r²SCAN+D3(BJ)-ATM run on C6HF5O [Cc], -1% uniaxial strain along [100] finished: E(ε) − E(0) = 0.048 meV/atom, uniaxial stress (tension positive) = -0.113 GPa